Relaxed structures from a DFT study of Hf at the coincidence interface of Mo(110) with Ti-terminated TiN(111)

They can include metastable forms and reference structures, such as a clean host or a free molecule. Learned potentials proposed many of the starting structures, and made any amorphous part.

A periodic cell (HfMo83N39Ti52), relaxed in r2SCAN with the first 40 atoms held:
175
Lattice="7.2762 2.5725 0 -1.819 12.8626 0 1.4082 1.3979 23.1221" pbc="T T T"
N 3.259 3.461 18.85
N 6.189 3.461 18.849
N 0.016 13.747 18.849
N 1.681 6.017 18.855
N 4.643 6.024 18.851
N 7.595 6.029 18.851
N 3.031 8.578 18.867
N 5.992 8.583 18.862
N 7.358 11.148 18.868
N 1.496 11.155 18.86
N 4.421 11.15 18.865
N 2.935 13.741 18.851
N 5.852 13.734 18.855
Ti 1.846 2.611 20.042
Ti 4.768 2.605 20.049
Ti 3.209 5.189 20.025
Ti 6.176 5.189 20.032
Ti 1.546 7.737 20.031
Ti 4.521 7.745 20.024
Ti 7.502 7.755 20.022
Ti 2.92 10.304 20.05
Ti 5.861 10.306 20.041
Ti -0.001 10.304 20.053
Ti 1.472 12.885 20.053
Ti 4.369 12.88 20.054
Ti 5.852 15.462 20.052
Mo 3.229 3.897 22.427
Mo 5.931 3.897 22.409
Mo 2.426 6.517 22.389
Mo 5.132 6.501 22.402
Mo 7.82 6.482 22.423
Mo 1.534 9.121 22.399
Mo 4.26 9.118 22.399
Mo 6.982 9.105 22.392
Mo 0.562 11.66 22.371
Mo 3.323 11.675 22.378
Mo 6.073 11.687 22.39
Mo -0.437 14.193 22.389
Mo 2.311 14.204 22.375
Mo 5.072 14.217 22.37
Mo 0.953 1.244 1.491
Mo 0.055 3.824 1.524
Mo 2.774 3.819 1.512
Mo 5.501 3.818 1.502
Mo 1.895 6.394 1.505
Mo 4.614 6.393 1.514
Mo 0.979 8.975 1.47
Mo 3.712 8.971 1.483
Mo 6.445 8.969 1.491
Mo 0.05 11.542 1.467
Mo 2.784 11.55 1.458
Mo 5.518 11.549 1.464
Mo 1.863 14.108 1.48
Mo 4.594 14.113 1.468
Mo 1.879 2.536 3.721
Mo 4.602 2.538 3.711
Mo 0.973 5.106 3.715
Mo 3.703 5.108 3.721
Mo 6.429 5.107 3.725
Mo 0.059 7.685 3.696
Mo 2.791 7.681 3.705
Mo 5.516 7.686 3.721
Mo -0.856 10.26 3.688
Mo 1.877 10.255 3.702
Mo 4.604 10.261 3.694
Mo 0.961 12.83 3.702
Mo 3.689 12.83 3.694
Mo 5.508 15.401 3.708
Mo 1.884 6.391 5.941
Mo 4.604 6.387 5.946
Mo 6.409 8.947 5.899
Mo 0.983 8.996 5.891
Mo 3.699 8.971 5.927
Mo 0.059 11.554 5.933
Mo 2.785 11.56 5.922
Mo 5.506 11.555 5.923
Mo 4.604 14.124 5.933
Mo 0.971 1.254 5.958
Mo 0.054 3.819 5.956
Mo 2.79 3.821 5.953
Mo 5.516 3.823 5.963
Mo 1.882 14.12 5.952
Hf 0.041 7.686 8.15
Mo -0.854 10.311 8.144
Mo 1.895 10.269 8.137
Mo 4.552 10.267 8.131
Mo 1.879 2.538 8.196
Mo 4.616 2.541 8.191
Mo 0.97 5.062 8.184
Mo 3.69 5.098 8.196
Mo 6.416 5.103 8.195
Mo 2.812 7.678 8.16
Mo 5.484 7.675 8.179
Mo 0.99 12.842 8.17
Mo 3.71 12.845 8.164
Mo 5.532 15.406 8.181
Mo 1.02 1.271 10.412
Mo 2.772 3.808 10.419
Mo 5.534 3.826 10.414
Mo 4.54 6.347 10.399
Mo 1.806 6.355 10.394
Mo 7.287 6.367 10.407
Mo 3.636 8.948 10.405
Mo 6.333 8.919 10.426
Mo 0.942 8.991 10.438
Mo 0.127 11.589 10.369
Mo 2.818 11.588 10.367
Mo 5.502 11.556 10.383
Mo 1.955 14.149 10.403
Mo 4.689 14.16 10.392
Ti 1.81 2.598 12.732
Ti 4.707 2.593 12.735
Ti 0.348 5.174 12.745
Ti 3.274 5.177 12.732
Ti 6.186 5.173 12.731
Ti 1.424 12.874 12.74
Ti 4.361 12.867 12.747
Ti 5.786 15.452 12.735
Ti 1.707 7.741 12.769
Ti 4.673 7.745 12.75
Ti 0.046 10.295 12.766
Ti 3.021 10.295 12.764
Ti 6.006 10.308 12.771
N 3.258 1.735 13.934
N 1.777 4.325 13.924
N 4.697 4.321 13.926
N 7.616 4.314 13.931
N 0.227 6.899 13.923
N 3.181 6.903 13.919
N 6.123 6.903 13.918
N 1.576 9.46 13.937
N 4.54 9.467 13.926
N 0.01 12.021 13.937
N 2.947 12.022 13.935
N 5.894 12.027 13.937
N 4.36 14.593 13.936
Ti 3.224 3.461 15.131
Ti 6.15 3.457 15.13
Ti 1.704 6.042 15.139
Ti 4.64 6.041 15.134
Ti 7.571 6.037 15.134
Ti 0.139 8.604 15.147
Ti 3.091 8.612 15.145
Ti 6.037 8.614 15.141
Ti 1.516 11.168 15.138
Ti 4.462 11.173 15.141
Ti -0.018 13.741 15.129
Ti 2.913 13.739 15.129
Ti 5.847 13.739 15.133
N 1.793 2.597 16.387
N 4.721 2.596 16.39
N 3.2 5.168 16.386
N 6.137 5.169 16.386
N 1.631 7.74 16.396
N 4.582 7.74 16.39
N 7.531 7.74 16.387
N 0.067 10.312 16.402
N 3.009 10.312 16.402
N 5.956 10.312 16.399
N 1.478 12.884 16.397
N 4.408 12.883 16.4
N 5.827 15.457 16.394
Ti 1.749 4.311 17.649
Ti 3.123 6.873 17.644
Ti 6.075 6.879 17.645
Ti 4.504 9.437 17.648
Ti 7.449 9.44 17.646
Ti 4.693 4.313 17.652
Ti 7.632 4.314 17.655
Ti 1.563 9.437 17.651
Ti 0.048 12.021 17.656
Ti 2.974 12.016 17.653
Ti 5.905 12.012 17.652
Ti 1.47 14.603 17.657
Ti 4.398 14.598 17.656

A slab (HfMo83N39Ti52, net moment 8.1 μB), relaxed in r2SCAN with the first 40 atoms held:
175
Lattice="7.2762 2.5725 0 -1.819 12.8626 0 0 0 33.65" pbc="T T F"
N 1.835 0.884 12.577
N 0.319 3.456 12.578
N 3.259 3.461 12.578
N 6.189 3.461 12.577
N 1.681 6.017 12.583
N 4.643 6.024 12.578
N 0.082 8.575 12.595
N 3.031 8.578 12.595
N 5.992 8.583 12.59
N -1.424 11.161 12.583
N 1.496 11.155 12.588
N 4.421 11.15 12.592
N 2.935 13.741 12.579
Ti 1.846 2.611 13.77
Ti 4.768 2.605 13.777
Ti 0.226 5.182 13.75
Ti 3.209 5.189 13.752
Ti 6.176 5.189 13.76
Ti 1.546 7.737 13.759
Ti 4.521 7.745 13.751
Ti -0.001 10.304 13.781
Ti 2.92 10.304 13.777
Ti 5.861 10.306 13.769
Ti -1.424 12.889 13.78
Ti 1.472 12.885 13.781
Ti 4.369 12.88 13.781
Mo 1.382 1.33 16.116
Mo 5.931 3.897 16.137
Mo -0.294 6.532 16.12
Mo 2.426 6.517 16.117
Mo 5.132 6.501 16.129
Mo -1.203 9.114 16.118
Mo 1.534 9.121 16.127
Mo 4.26 9.118 16.127
Mo 0.562 11.66 16.099
Mo 3.323 11.675 16.106
Mo 2.311 14.204 16.103
Mo 5.072 14.217 16.098
Mo 0.544 3.909 16.151
Mo 3.229 3.897 16.155
Ti 1.795 2.604 6.5
Ti 4.732 2.603 6.501
Ti 0.252 5.179 6.499
Ti 3.193 5.178 6.499
Ti 6.132 5.177 6.5
Ti 1.647 7.751 6.5
Ti 4.588 7.751 6.5
Ti 0.105 10.322 6.502
Ti 3.043 10.323 6.502
Ti 5.983 10.323 6.501
Ti -1.427 12.893 6.501
Ti 1.509 12.894 6.502
Ti 4.445 12.894 6.502
N 0.342 1.745 7.635
N 3.278 1.745 7.637
N 1.742 4.319 7.634
N 4.68 4.319 7.634
N 0.196 6.888 7.636
N 3.137 6.89 7.635
N 6.078 6.891 7.634
N 1.591 9.459 7.639
N 4.531 9.46 7.637
N 0.055 12.033 7.64
N 2.992 12.032 7.64
N 5.929 12.031 7.64
N 4.395 14.606 7.638
Ti 1.824 0.884 8.855
Ti 0.289 3.459 8.851
Ti 3.228 3.459 8.852
Ti 6.165 3.458 8.854
Ti 1.683 6.03 8.852
Ti 4.625 6.031 8.851
Ti 0.136 8.598 8.857
Ti 3.076 8.599 8.855
Ti 6.017 8.601 8.854
Ti -1.401 11.171 8.857
Ti 1.536 11.17 8.858
Ti 4.473 11.169 8.858
Ti 2.94 13.745 8.856
N 1.789 2.6 10.114
N 4.723 2.6 10.116
N 0.242 5.168 10.114
N 3.186 5.169 10.113
N 6.127 5.171 10.113
N 1.625 7.738 10.118
N 4.571 7.739 10.115
N 0.079 10.311 10.122
N 3.017 10.31 10.122
N 5.958 10.31 10.121
N -1.441 12.889 10.118
N 1.49 12.887 10.12
N 4.422 12.885 10.121
Ti 0.354 1.743 11.386
Ti 3.289 1.742 11.386
Ti 1.744 4.31 11.38
Ti 4.69 4.313 11.383
Ti 0.168 6.868 11.377
Ti 3.118 6.873 11.375
Ti 6.07 6.878 11.376
Ti 1.562 9.44 11.381
Ti 4.5 9.439 11.379
Ti 0.05 12.024 11.383
Ti 2.976 12.02 11.382
Ti 5.905 12.016 11.381
Ti 4.4 14.601 11.385
Mo -0.368 2.645 18.348
Mo 2.363 2.639 18.343
Mo 5.092 2.641 18.326
Mo 0.577 7.798 18.344
Mo -0.344 10.373 18.317
Mo 2.39 10.374 18.325
Mo 5.122 10.373 18.329
Mo -1.271 12.933 18.323
Mo 1.462 12.939 18.316
Mo 4.196 12.944 18.317
Mo 1.465 5.224 18.366
Mo 4.184 5.223 18.365
Mo 3.302 7.797 18.356
Mo 6.024 7.799 18.369
Mo 5.106 14.225 20.548
Mo 1.464 1.36 20.555
Mo 0.56 3.933 20.569
Mo 3.287 3.93 20.563
Mo 6.013 3.93 20.562
Mo -0.354 6.512 20.564
Mo 2.375 6.515 20.574
Mo 5.106 6.506 20.568
Mo -1.257 9.083 20.565
Mo 1.471 9.086 20.565
Mo 4.195 9.087 20.569
Mo 0.562 11.651 20.556
Mo 3.291 11.653 20.558
Mo 2.376 14.219 20.558
Mo -0.35 2.65 22.79
Mo 2.377 2.648 22.791
Mo 5.108 2.646 22.788
Mo 1.469 5.226 22.793
Mo 4.199 5.224 22.794
Mo 0.563 7.804 22.806
Mo 3.291 7.798 22.799
Mo 6.017 7.803 22.803
Mo -0.354 10.37 22.792
Mo 2.377 10.369 22.797
Mo 5.109 10.368 22.797
Mo -1.26 12.931 22.796
Mo 1.465 12.938 22.791
Mo 4.192 12.933 22.8
Mo 1.465 1.365 25.017
Mo 0.558 3.933 25.03
Mo 3.289 3.934 25.023
Mo 6.02 3.935 25.026
Mo -0.356 6.499 25.024
Mo 2.377 6.504 25.033
Mo 5.112 6.505 25.022
Mo -1.262 9.084 25.031
Mo 1.46 9.074 25.029
Mo 3.293 11.665 25.027
Mo 2.379 14.231 25.026
Mo 5.111 14.237 25.018
Mo 4.178 9.092 25.065
Mo 0.576 11.646 25.06
Mo 2.385 2.665 27.149
Mo 4.197 5.208 27.149
Mo -0.347 2.65 27.152
Mo 5.129 2.652 27.154
Mo 1.45 5.222 27.155
Mo 3.322 7.71 27.168
Mo 0.557 7.796 27.154
Mo 6.017 7.785 27.17
Mo -0.435 10.383 27.168
Mo 5.184 10.355 27.168
Mo 4.193 12.941 27.153
Mo -1.26 12.952 27.17
Mo 1.431 13.027 27.167
Hf 2.375 10.369 27.446

A slab (HfMo83N39Ti52, net moment 8.1 μB), relaxed in r2SCAN with the first 40 atoms held:
175
Lattice="7.2762 2.5725 0 -1.819 12.8626 0 0 0 33.65" pbc="T T F"
N 1.835 0.884 12.577
N 0.319 3.456 12.578
N 3.259 3.461 12.578
N 6.189 3.461 12.577
N 1.681 6.017 12.583
N 4.643 6.024 12.578
N 0.082 8.575 12.595
N 3.031 8.578 12.595
N 5.992 8.583 12.59
N -1.424 11.161 12.583
N 1.496 11.155 12.588
N 4.421 11.15 12.592
N 2.935 13.741 12.579
Ti 1.846 2.611 13.77
Ti 4.768 2.605 13.777
Ti 0.226 5.182 13.75
Ti 3.209 5.189 13.752
Ti 6.176 5.189 13.76
Ti 1.546 7.737 13.759
Ti 4.521 7.745 13.751
Ti -0.001 10.304 13.781
Ti 2.92 10.304 13.777
Ti 5.861 10.306 13.769
Ti -1.424 12.889 13.78
Ti 1.472 12.885 13.781
Ti 4.369 12.88 13.781
Mo 1.382 1.33 16.116
Mo 5.931 3.897 16.137
Mo -0.294 6.532 16.12
Mo 2.426 6.517 16.117
Mo 5.132 6.501 16.129
Mo -1.203 9.114 16.118
Mo 1.534 9.121 16.127
Mo 4.26 9.118 16.127
Mo 0.562 11.66 16.099
Mo 3.323 11.675 16.106
Mo 2.311 14.204 16.103
Mo 5.072 14.217 16.098
Mo 0.544 3.909 16.151
Mo 3.229 3.897 16.155
Ti 1.794 2.604 6.5
Ti 4.732 2.603 6.501
Ti 0.252 5.179 6.499
Ti 3.193 5.178 6.5
Ti 6.132 5.177 6.5
Ti 1.647 7.751 6.501
Ti 4.588 7.751 6.5
Ti 0.105 10.322 6.502
Ti 3.043 10.323 6.502
Ti 5.983 10.323 6.502
Ti -1.427 12.893 6.501
Ti 1.509 12.894 6.502
Ti 4.445 12.894 6.502
N 0.342 1.745 7.635
N 3.278 1.745 7.637
N 1.742 4.319 7.634
N 4.68 4.318 7.634
N 0.195 6.888 7.636
N 3.137 6.89 7.635
N 6.077 6.891 7.634
N 1.591 9.459 7.639
N 4.531 9.46 7.638
N 0.055 12.033 7.64
N 2.991 12.032 7.64
N 5.929 12.031 7.64
N 4.395 14.606 7.638
Ti 1.824 0.884 8.855
Ti 0.289 3.459 8.851
Ti 3.228 3.459 8.852
Ti 6.165 3.458 8.854
Ti 1.683 6.03 8.852
Ti 4.625 6.031 8.851
Ti 0.136 8.598 8.857
Ti 3.076 8.599 8.856
Ti 6.017 8.601 8.854
Ti -1.401 11.171 8.857
Ti 1.536 11.17 8.858
Ti 4.473 11.169 8.858
Ti 2.94 13.745 8.857
N 1.789 2.6 10.114
N 4.723 2.6 10.116
N 0.241 5.168 10.114
N 3.186 5.169 10.113
N 6.127 5.171 10.113
N 1.625 7.738 10.118
N 4.571 7.739 10.116
N 0.079 10.311 10.122
N 3.017 10.31 10.122
N 5.957 10.31 10.121
N -1.441 12.889 10.118
N 1.49 12.887 10.12
N 4.422 12.885 10.121
Ti 0.354 1.742 11.386
Ti 3.289 1.742 11.386
Ti 1.744 4.31 11.38
Ti 4.69 4.313 11.383
Ti 0.168 6.869 11.377
Ti 3.118 6.873 11.375
Ti 6.07 6.878 11.377
Ti 1.562 9.44 11.38
Ti 4.5 9.439 11.379
Ti 0.05 12.024 11.383
Ti 2.976 12.02 11.382
Ti 5.905 12.016 11.382
Ti 4.4 14.601 11.385
Mo 2.362 2.641 18.342
Mo 5.093 2.642 18.333
Mo 0.579 7.797 18.342
Mo -0.346 10.374 18.319
Mo 2.39 10.372 18.321
Mo 5.125 10.371 18.33
Mo -1.271 12.935 18.322
Mo 1.462 12.939 18.316
Mo 4.196 12.942 18.312
Mo -0.369 2.646 18.35
Mo 1.465 5.223 18.372
Mo 4.184 5.224 18.359
Mo 3.303 7.797 18.356
Mo 6.024 7.799 18.367
Mo 0.566 11.649 20.549
Mo 1.462 1.359 20.555
Mo 0.556 3.936 20.57
Mo 3.285 3.93 20.575
Mo 6.007 3.934 20.563
Mo -0.353 6.513 20.571
Mo 2.376 6.512 20.575
Mo 5.104 6.51 20.572
Mo -1.255 9.083 20.559
Mo 1.471 9.085 20.563
Mo 4.197 9.086 20.565
Mo 3.295 11.652 20.553
Mo 2.378 14.22 20.554
Mo 5.106 14.225 20.559
Mo 5.108 2.648 22.795
Mo -0.358 2.659 22.796
Mo 2.395 2.67 22.767
Mo 1.472 5.23 22.805
Mo 4.199 5.234 22.801
Mo 0.559 7.797 22.806
Mo 3.288 7.8 22.808
Mo 6.013 7.802 22.8
Mo -0.355 10.362 22.795
Mo 2.382 10.363 22.793
Mo 5.107 10.366 22.804
Mo -1.275 12.917 22.761
Mo 1.476 12.93 22.786
Mo 4.194 12.929 22.79
Hf 1.47 1.363 25.031
Mo 5.978 3.942 25.047
Mo 0.549 3.979 25.048
Mo -1.273 9.082 25.045
Mo 1.46 9.087 25.048
Mo 4.195 9.084 25.048
Mo 0.571 11.611 25.039
Mo 3.282 11.645 25.043
Mo 2.419 14.219 25.043
Mo 3.305 3.946 25.058
Mo -0.346 6.508 25.051
Mo 2.389 6.512 25.051
Mo 5.111 6.52 25.051
Mo 5.092 14.215 25.051
Mo -0.35 2.663 27.176
Mo 2.421 2.703 27.23
Mo 5.11 2.65 27.193
Mo 1.487 5.227 27.182
Mo 4.208 5.242 27.2
Mo 0.556 7.797 27.17
Mo 3.291 7.799 27.173
Mo 6.016 7.798 27.188
Mo -0.369 10.367 27.181
Mo 2.374 10.37 27.186
Mo 5.098 10.368 27.172
Mo -1.295 12.887 27.229
Mo 1.473 12.93 27.175
Mo 4.189 12.924 27.197

A slab (HfMo84N39Ti52, net moment 7.8 μB), relaxed in r2SCAN with the first 40 atoms held:
176
Lattice="7.2762 2.5725 0 -1.819 12.8626 0 0 0 33.65" pbc="T T F"
N 1.835 0.884 12.577
N 0.319 3.456 12.578
N 3.259 3.461 12.578
N 6.189 3.461 12.577
N 1.681 6.017 12.583
N 4.643 6.024 12.578
N 0.082 8.575 12.595
N 3.031 8.578 12.595
N 5.992 8.583 12.59
N -1.424 11.161 12.583
N 1.496 11.155 12.588
N 4.421 11.15 12.592
N 2.935 13.741 12.579
Ti 1.846 2.611 13.77
Ti 4.768 2.605 13.777
Ti 0.226 5.182 13.75
Ti 3.209 5.189 13.752
Ti 6.176 5.189 13.76
Ti 1.546 7.737 13.759
Ti 4.521 7.745 13.751
Ti -0.001 10.304 13.781
Ti 2.92 10.304 13.777
Ti 5.861 10.306 13.769
Ti -1.424 12.889 13.78
Ti 1.472 12.885 13.781
Ti 4.369 12.88 13.781
Mo 1.382 1.33 16.116
Mo 5.931 3.897 16.137
Mo -0.294 6.532 16.12
Mo 2.426 6.517 16.117
Mo 5.132 6.501 16.129
Mo -1.203 9.114 16.118
Mo 1.534 9.121 16.127
Mo 4.26 9.118 16.127
Mo 0.562 11.66 16.099
Mo 3.323 11.675 16.106
Mo 2.311 14.204 16.103
Mo 5.072 14.217 16.098
Mo 0.544 3.909 16.151
Mo 3.229 3.897 16.155
Hf -1.376 11.207 4.381
Ti 1.794 2.6 6.488
Ti 4.762 2.581 6.479
Ti 0.247 5.186 6.492
Ti 3.196 5.176 6.488
Ti 6.135 5.174 6.49
Ti 1.641 7.75 6.49
Ti 4.593 7.753 6.489
Ti 0.077 10.341 6.527
Ti 3.037 10.324 6.49
Ti 5.982 10.354 6.48
Ti -1.425 12.864 6.53
Ti 1.479 12.872 6.475
Ti 4.465 12.91 6.528
N 3.282 1.739 7.611
N 0.341 1.766 7.635
N 1.742 4.317 7.622
N 4.683 4.31 7.618
N 0.19 6.893 7.624
N 3.137 6.89 7.623
N 6.079 6.889 7.628
N 1.607 9.448 7.638
N 4.532 9.465 7.62
N 2.967 12.024 7.628
N 0.056 12.033 7.68
N 5.927 12.033 7.674
N 4.395 14.604 7.677
Ti 0.292 3.467 8.846
Ti 3.232 3.455 8.838
Ti 1.685 6.032 8.844
Ti 4.626 6.027 8.842
Ti 3.083 8.595 8.847
Ti 6.017 8.607 8.846
Ti 1.826 0.897 8.853
Ti 6.163 3.469 8.855
Ti 0.142 8.59 8.859
Ti -1.404 11.17 8.912
Ti 1.541 11.161 8.86
Ti 4.462 11.163 8.853
Ti 2.924 13.737 8.851
N 1.79 2.606 10.112
N 4.722 2.599 10.112
N 0.242 5.172 10.111
N 3.187 5.168 10.106
N 6.127 5.176 10.111
N 1.629 7.735 10.116
N 4.574 7.737 10.111
N 0.082 10.305 10.133
N 3.017 10.304 10.124
N 5.957 10.31 10.119
N -1.441 12.896 10.126
N 1.486 12.885 10.121
N 4.414 12.882 10.129
Ti 0.354 1.74 11.382
Ti 3.289 1.744 11.385
Ti 1.744 4.31 11.377
Ti 4.689 4.314 11.38
Ti 0.169 6.866 11.376
Ti 3.118 6.873 11.373
Ti 6.07 6.878 11.373
Ti 1.56 9.44 11.378
Ti 4.5 9.438 11.377
Ti 0.052 12.025 11.386
Ti 2.98 12.022 11.379
Ti 5.905 12.012 11.384
Ti 4.397 14.602 11.388
Mo 2.362 2.641 18.342
Mo 5.093 2.641 18.332
Mo 0.579 7.797 18.343
Mo -0.346 10.374 18.319
Mo 2.39 10.374 18.323
Mo 5.124 10.372 18.331
Mo -1.272 12.935 18.322
Mo 1.461 12.94 18.317
Mo 4.195 12.944 18.316
Mo -0.367 2.645 18.351
Mo 1.465 5.224 18.371
Mo 4.184 5.221 18.363
Mo 3.304 7.796 18.357
Mo 6.023 7.797 18.369
Mo 1.463 1.359 20.56
Mo 0.561 3.932 20.572
Mo 3.287 3.931 20.57
Mo 6.012 3.931 20.565
Mo -0.352 6.513 20.569
Mo 2.378 6.511 20.572
Mo 5.108 6.507 20.573
Mo -1.256 9.084 20.556
Mo 1.471 9.085 20.561
Mo 4.197 9.086 20.565
Mo 0.561 11.653 20.552
Mo 3.291 11.655 20.553
Mo 2.373 14.223 20.556
Mo 5.105 14.224 20.553
Mo -0.35 2.649 22.802
Mo 2.38 2.649 22.799
Mo 5.108 2.648 22.796
Mo 1.469 5.223 22.801
Mo 4.198 5.223 22.802
Mo 0.559 7.797 22.798
Mo 3.288 7.796 22.8
Mo 6.017 7.796 22.801
Mo -0.351 10.368 22.791
Mo 2.378 10.368 22.793
Mo 5.107 10.369 22.796
Mo -1.259 12.938 22.794
Mo 1.469 12.938 22.792
Mo 4.197 12.94 22.791
Mo 1.47 1.362 25.036
Mo 0.561 3.935 25.041
Mo 3.29 3.934 25.04
Mo 6.019 3.934 25.038
Mo -0.352 6.51 25.04
Mo 2.378 6.509 25.041
Mo 5.107 6.508 25.041
Mo -1.261 9.084 25.035
Mo 1.467 9.084 25.037
Mo 4.195 9.084 25.038
Mo 0.559 11.655 25.033
Mo 3.287 11.655 25.033
Mo 2.379 14.225 25.034
Mo 5.108 14.226 25.033
Mo 2.383 2.649 27.163
Mo 5.11 2.649 27.162
Mo -0.346 2.65 27.163
Mo 1.471 5.223 27.163
Mo 4.2 5.223 27.163
Mo 0.556 7.796 27.162
Mo 3.286 7.796 27.163
Mo 6.016 7.796 27.163
Mo -0.353 10.368 27.161
Mo 2.375 10.369 27.162
Mo 5.103 10.369 27.162
Mo -1.257 12.939 27.162
Mo 1.469 12.94 27.161
Mo 4.196 12.94 27.161

A slab (HfMo84N39Ti52, net moment 3.9 μB), relaxed in r2SCAN with the first 40 atoms held:
176
Lattice="7.2762 2.5725 0 -1.819 12.8626 0 0 0 33.65" pbc="T T F"
N 1.835 0.884 12.577
N 0.319 3.456 12.578
N 3.259 3.461 12.578
N 6.189 3.461 12.577
N 1.681 6.017 12.583
N 4.643 6.024 12.578
N 0.082 8.575 12.595
N 3.031 8.578 12.595
N 5.992 8.583 12.59
N -1.424 11.161 12.583
N 1.496 11.155 12.588
N 4.421 11.15 12.592
N 2.935 13.741 12.579
Ti 1.846 2.611 13.77
Ti 4.768 2.605 13.777
Ti 0.226 5.182 13.75
Ti 3.209 5.189 13.752
Ti 6.176 5.189 13.76
Ti 1.546 7.737 13.759
Ti 4.521 7.745 13.751
Ti -0.001 10.304 13.781
Ti 2.92 10.304 13.777
Ti 5.861 10.306 13.769
Ti -1.424 12.889 13.78
Ti 1.472 12.885 13.781
Ti 4.369 12.88 13.781
Mo 1.382 1.33 16.116
Mo 5.931 3.897 16.137
Mo -0.294 6.532 16.12
Mo 2.426 6.517 16.117
Mo 5.132 6.501 16.129
Mo -1.203 9.114 16.118
Mo 1.534 9.121 16.127
Mo 4.26 9.118 16.127
Mo 0.562 11.66 16.099
Mo 3.323 11.675 16.106
Mo 2.311 14.204 16.103
Mo 5.072 14.217 16.098
Mo 0.544 3.909 16.151
Mo 3.229 3.897 16.155
Hf -1.351 11.186 4.386
Ti 1.794 2.598 6.487
Ti 4.766 2.577 6.471
Ti 0.247 5.189 6.49
Ti 3.196 5.176 6.481
Ti 6.136 5.173 6.491
Ti 1.64 7.753 6.489
Ti 4.596 7.753 6.486
Ti 0.078 10.338 6.546
Ti 3.034 10.328 6.487
Ti 5.981 10.363 6.469
Ti -1.425 12.865 6.538
Ti 1.476 12.865 6.465
Ti 4.463 12.908 6.537
N 3.283 1.738 7.609
N 0.342 1.765 7.633
N 1.742 4.316 7.617
N 4.682 4.31 7.615
N 0.189 6.894 7.623
N 3.137 6.891 7.619
N 6.08 6.89 7.624
N 1.608 9.448 7.637
N 4.532 9.466 7.617
N 2.968 12.024 7.63
N 0.055 12.033 7.685
N 5.925 12.033 7.681
N 4.395 14.603 7.679
Ti 0.292 3.466 8.846
Ti 3.231 3.458 8.835
Ti 1.687 6.031 8.842
Ti 4.625 6.029 8.84
Ti 3.08 8.595 8.846
Ti 6.017 8.607 8.843
Ti 1.825 0.896 8.855
Ti 6.164 3.469 8.856
Ti 0.143 8.59 8.863
Ti -1.405 11.17 8.915
Ti 1.542 11.162 8.863
Ti 4.463 11.161 8.856
Ti 2.923 13.737 8.851
N 1.79 2.606 10.111
N 4.721 2.599 10.11
N 0.242 5.172 10.109
N 3.187 5.168 10.105
N 6.127 5.176 10.11
N 1.63 7.734 10.116
N 4.574 7.738 10.11
N 0.082 10.305 10.134
N 3.018 10.303 10.124
N 5.956 10.309 10.118
N -1.441 12.897 10.127
N 1.486 12.886 10.121
N 4.413 12.881 10.129
Ti 0.354 1.741 11.384
Ti 3.289 1.744 11.384
Ti 1.744 4.31 11.376
Ti 4.688 4.314 11.38
Ti 0.169 6.866 11.374
Ti 3.118 6.873 11.371
Ti 6.069 6.878 11.372
Ti 1.561 9.44 11.38
Ti 4.501 9.437 11.377
Ti 0.052 12.025 11.386
Ti 2.979 12.021 11.38
Ti 5.905 12.012 11.385
Ti 4.397 14.602 11.388
Mo 2.362 2.64 18.341
Mo 5.092 2.641 18.331
Mo 0.578 7.796 18.343
Mo -0.346 10.373 18.319
Mo 2.389 10.373 18.323
Mo 5.124 10.371 18.331
Mo -1.272 12.934 18.322
Mo 1.46 12.939 18.316
Mo 4.194 12.944 18.316
Mo -0.368 2.644 18.351
Mo 1.464 5.223 18.371
Mo 4.184 5.221 18.363
Mo 3.303 7.796 18.357
Mo 6.023 7.796 18.368
Mo 1.461 1.358 20.56
Mo 0.56 3.93 20.572
Mo 3.286 3.929 20.569
Mo 6.011 3.929 20.564
Mo -0.353 6.512 20.569
Mo 2.377 6.509 20.571
Mo 5.108 6.506 20.573
Mo -1.257 9.082 20.556
Mo 1.47 9.084 20.56
Mo 4.196 9.085 20.565
Mo 0.56 11.652 20.552
Mo 3.291 11.653 20.553
Mo 2.373 14.222 20.556
Mo 5.104 14.223 20.553
Mo -0.351 2.648 22.801
Mo 2.378 2.647 22.799
Mo 5.107 2.647 22.795
Mo 1.468 5.221 22.801
Mo 4.196 5.221 22.802
Mo 0.558 7.795 22.797
Mo 3.287 7.795 22.799
Mo 6.016 7.794 22.8
Mo -0.352 10.366 22.791
Mo 2.377 10.367 22.792
Mo 5.106 10.367 22.795
Mo -1.26 12.936 22.793
Mo 1.467 12.937 22.792
Mo 4.195 12.938 22.791
Mo 1.469 1.36 25.035
Mo 0.559 3.933 25.04
Mo 3.289 3.932 25.039
Mo 6.017 3.932 25.037
Mo -0.353 6.508 25.039
Mo 2.376 6.507 25.04
Mo 5.106 6.506 25.04
Mo -1.263 9.081 25.034
Mo 1.465 9.082 25.036
Mo 4.194 9.082 25.038
Mo 0.558 11.653 25.032
Mo 3.286 11.653 25.033
Mo 2.378 14.223 25.033
Mo 5.106 14.224 25.032
Mo -0.348 2.648 27.162
Mo 2.381 2.647 27.162
Mo 5.109 2.647 27.162
Mo 1.469 5.222 27.162
Mo 4.199 5.221 27.162
Mo 0.555 7.794 27.161
Mo 3.284 7.794 27.162
Mo 6.015 7.794 27.162
Mo -0.354 10.366 27.16
Mo 2.374 10.367 27.161
Mo 5.102 10.367 27.161
Mo -1.259 12.937 27.161
Mo 1.468 12.937 27.16
Mo 4.194 12.937 27.16
